{"formula": "Ir(acac)(CO)2 adsorbed on Si-precovered Ir(211) (2.2 Si/nm²)", "case": "1.82 nm² cell, acac: acetylacetonate", "xc": "rev-vdW-DF2", "longest Ir–O bond in the adsorbed species [Å]": 2.35, "longest C–O bond in the adsorbed species [Å]": 1.34, "longest Ir–C bond in the adsorbed species [Å]": 1.98}